Simulation summary

crystal & case & method & remark & result \\
\hline
reaction C2* → 2 C* on Ru/Si-terminated CsCl-type RuSi(110) precovered with 12.3 Si per nm² & 0.97 nm² cell & r2SCAN+rVV10//rev-vdW-DF2 & the same calculation in rev-vdW-DF2 missed its lab check on clean surfaces' barriers; the saddle has no imaginary mode on a rigid slab & activation barrier for the back reaction starting from separately adsorbed products 1.59 eV \\
surface reaction Si$_2$H$_6$_ad → SiH$_3$SiH$_2$_ad + H_ad on Si-terminated NiSi$_2$(111) in the presence of 15.6 coadsorbed Ni per nm² & 1.15 nm² cell & r2SCAN+rVV10//rev-vdW-DF2 & the same calculation in rev-vdW-DF2 missed its lab check on clean surfaces' barriers; the surface itself rearranges & activation barrier for the back reaction starting from separately adsorbed products 0.24 eV; E$_{TS}$ relative to the gas-phase reactant -2.84 eV \\
N2H4* dissociation to 2 NH2* on Rh(111) pre-covered with 11.9 F atoms/nm² & surface cell area 1.01 nm² & RPBE//rev-vdW-DF2 & the layer rearranges into a higher form than its reference, and a lower one may exist & activation barrier for the back reaction starting from separately adsorbed products 1.25 eV \\
the reaction SiH3CH3* → SiH2CH3* + H* on Si-terminated tetragonal WSi2(112) precovered with 4.0 N(CH3)2 per nm² & 1.24 nm² cell & RPBE//rev-vdW-DF2 & - & activation barrier for the back reaction starting from separately adsorbed products 1.61 eV; E$_{TS}$ relative to the gas-phase reactant 1.83 eV \\
the reaction CH3CH2I* → CH3CHI* + H* on Ru(0001) precovered with 3.1 Me-amd per nm² & 1.59 nm² cell, Me-amd: N,N'-dimethylacetamidinate & RPBE//rev-vdW-DF2 & the barrier may be too high, as the path starts above the reactants' lowest state; further bonds break past the saddle & activation barrier for the back reaction starting from separately adsorbed products 0.34 eV; E$_{TS}$ relative to the gas-phase reactant 3.56 eV \\
the reaction SiCl4* → SiCl3* + Cl* on Si-terminated IrSi(011) (axes b < a < c) precovered with 10.2 P per nm² & 1.57 nm² cell & rev-vdW-DF2 & this method missed its lab check on clean surfaces' barriers; the surface itself rearranges; the layer rearranges into a higher form than its reference, and a lower one may exist; an adsorbed state may be short-lived; DFT didn't follow the whole path & activation barrier for the back reaction starting from separately adsorbed products 0.51 eV \\
reaction Si2H6* → 2 SiH3* on Co/Si-terminated CoSi(100) precovered with 1.9 (EtCp) per nm² & 1.56 nm² cell & optB88-vdW//rev-vdW-DF2 & the same calculation in rev-vdW-DF2 missed its lab check on clean surfaces' barriers; the barrier may be too high, as the path starts above the reactants' lowest state; a lower path, on which other bonds change too, may exist & activation barrier for the back reaction starting from separately adsorbed products 1.49 eV; E$_{TS}$ relative to the gas-phase reactant -0.98 eV \\
dissociation of adsorbed SiH$_4$ into adsorbed SiH$_3$ and H on I-precovered Mo(110) (6.2 I atoms per nm²) & 1.12 nm² cell & rev-vdW-DF2 & this method missed its lab check on clean surfaces' barriers; an adsorbed state may be short-lived; the saddle is mainly another motion than the bond's breaking & activation barrier for the back reaction starting from separately adsorbed products 1.30 eV \\
I loss from SiH$_2$I$_2$* to give SiH$_2$I* and I* on the Si-terminated (112) facet of tetragonal-phase MoSi$_2$ already carrying 14.5 F adatoms per nm² & 1.24 nm² cell & optB88-vdW//rev-vdW-DF2 & the same calculation in rev-vdW-DF2 missed its lab check on clean surfaces' barriers; the surface itself rearranges; the layer rearranges into a higher form than its reference, and a lower one may exist; the layer has a lower arrangement that the search missed; may include a further rebuilding of the surface; only an estimate, as no saddle converged & activation barrier for the back reaction starting from separately adsorbed products 4.40 eV \\
elementary step SiH$_3$CH$_3$* ⟶ CH$_3$* + SiH$_3$* on CoSi$_2$(111) (Si termination) precovered with 6.3 CH$_2$CHCH$_2$/nm² & 1.12 nm² cell & optB88-vdW//rev-vdW-DF2 & the same calculation in rev-vdW-DF2 missed its lab check on clean surfaces' barriers; the surface itself rearranges; the layer rearranges into a higher form than its reference, and a lower one may exist; the barrier may be too high, as the path starts above the reactants' lowest state; a structure isn't fully relaxed; the search may have missed a lower arrangement of the layer; the barrier may be too low, as DFT didn't follow the whole path & activation barrier for the back reaction starting from separately adsorbed products 2.55 eV \\
decomposition of SiH$_3$Cl* to SiH$_2$Cl* + H* over Ni/Si-terminated NiSi(111) in the presence of coadsorbed CO (8.6 nm⁻²) & 1.16 nm² cell & rev-vdW-DF2 & this method missed its lab check on clean surfaces' barriers; the surface itself rearranges; the layer rearranges into a higher form than its reference, and a lower one may exist & activation barrier for the back reaction starting from separately adsorbed products 1.32 eV \\
surface reaction SiH$_2$I$_2$_ad → SiH$_2$I_ad + I_ad on Si-terminated Mo$_3$Si(110) in the presence of 7.4 coadsorbed Br per nm² & 1.35 nm² cell & RPBE//rev-vdW-DF2 & the layer rearranges into a higher form than its reference, and a lower one may exist & activation barrier for the back reaction starting from separately adsorbed products 0.64 eV \\
reaction Al(CH3)3* → Al(CH3)2* + CH3* on Al-terminated γ-TiAl(110) precovered with 4.4 N(CH3)2 per nm² & 1.37 nm² cell & rev-vdW-DF2 & this method missed its lab check on clean surfaces' barriers; the layer rearranges into a higher form than its reference, and a lower one may exist; the saddle has no imaginary mode on a rigid slab & activation barrier for the back reaction starting from separately adsorbed products 1.36 eV \\
HF dissociation (HF* → F* + H*) on Al$_3$Ti(110), Al terminated, at a F precoverage of 15.0 per nm² & 1.4 nm² cell & r2SCAN+rVV10//rev-vdW-DF2 & the same calculation in rev-vdW-DF2 missed its lab check on clean surfaces' barriers; the surface itself rearranges; the layer rearranges into a higher form than its reference, and a lower one may exist; an adsorbed state may be short-lived; the layer has a lower arrangement that the search missed; the barrier may be too high, as the path starts above the reactants' lowest state; counts from the reactant's rearranged layer; the top may be too high, as its layer is in a higher form than the reactant's; may include a further rebuilding of the surface; a lower path, on which other bonds change too, may exist; the saddle is mainly another motion than the bond's breaking & activation barrier for the back reaction starting from separately adsorbed products 3.55 eV \\
SiH$_3$CH$_3$* → CH$_3$* + SiH$_3$* on Br-precovered, Si-terminated NbSi$_2$(10-12) (6.5 Br/nm²) & 1.53 nm² cell & RPBE//rev-vdW-DF2 & the surface itself rearranges; the layer rearranges into a higher form than its reference, and a lower one may exist & activation barrier for the back reaction starting from separately adsorbed products 1.39 eV; E$_{TS}$ relative to the gas-phase reactant 2.60 eV \\
AlH(CH$_3$)$_2$* → Al(CH$_3$)$_2$* + H* on Cl-precovered Al/Sc-terminated Al$_3$Sc(111) (8.6 Cl/nm²) & 1.16 nm² cell & rev-vdW-DF2 & this method missed its lab check on clean surfaces' barriers; the layer rearranges into a higher form than its reference, and a lower one may exist; the saddle has no imaginary mode on a rigid slab & activation barrier for the back reaction starting from separately adsorbed products 0.37 eV \\
H$_2$O$_2$* → OOH* + H* step on an Ir(111) slab with 2.5 Me-amd per nm² already adsorbed & 1.61 nm² cell, Me-amd: N,N'-dimethylacetamidinate & r2SCAN+rVV10//rev-vdW-DF2 & the same calculation in rev-vdW-DF2 missed its lab check on clean surfaces' barriers; an adsorbed state may be short-lived & activation barrier for the back reaction starting from separately adsorbed products 0.65 eV \\